L11 NiCu (R-3m)
functional: PBE
remark: doubtful
density of states within about 0.2 eV of the Fermi level: 0.909 states/eV per atom

(110)-oriented Au2 Ti1 surface (I4/mmm), slab thickness = 7.2 Å
functional: PBEsol
density of states within about 0.2 eV of the Fermi level: 0.864 states/eV per atom
largest spin moment on one atom: 0.003 μB

C2 Mo1 Ta1 (P-6m2)
functional: r2SCAN
density of states within about 0.2 eV of the Fermi level: 0.498 states/eV per atom
mean Fermi velocity: 3.711 10⁵ m/s

titanium diantimonide (TiSb2), film, in (101) orientation,, thickness ≈ 11 Å
functional: r2SCAN
density of states within about 0.2 eV of the Fermi level: 0.555 states/eV per atom

(110)-oriented rock-salt titanium monocarbide surface (Fm-3m), slab thickness = 15.3 Å
functional: PBE
density of states within about 0.2 eV of the Fermi level: 0.322 states/eV per atom

(11-20)-oriented Co2 Ge1 La1 surface (R-3m), slab thickness = 8.1 Å
functional: vdW-DF
density of states within about 0.2 eV of the Fermi level: 1.010 states/eV per atom

titanium disilicide (TiSi2), film, in (001) orientation,, thickness ≈ 8 Å
functional: PBE+SOC
density of states within about 0.2 eV of the Fermi level: 0.775 states/eV per atom

(110)-oriented Ag2 Al5 Ni1 surface (Pmm2), slab thickness = 11.6 Å
functional: PBEsol
density of states within about 0.2 eV of the Fermi level: 0.377 states/eV per atom